First-principles data

formula; symmetry; system; functional; result
Ir5V3; Amm2, orthorhombic; -; r2SCAN+SOC; density of states within about 0.4 eV of the Fermi energy 0.794 states/eV per atom
(0001) Fe2Ir3 surface; R-3m, rhombohedral; film thickness 10.6 Å; PBEsol; electron work function 5.4 eV